Simulation summary

PBE0-D3(BJ)//ωB97X-D3(BJ) run on dissociative electron attachment to gas-phase (SiF₃)₂O producing SiF₃O⁻ and SiF₃, parent molecule: hexafluorodisiloxane (remark: not checked against measurements) finished: 0 K thermochemical threshold energy = 1.88 eV
B2GP-PLYP-D3(BJ)//ωB97X-D3(BJ) run on gas-phase DEA reaction ZrF(OH)₃ + e⁻ → Zr(OH)₃ + F⁻ (remark: not checked against measurements) finished: 0 K thermochemical threshold energy = 3.32 eV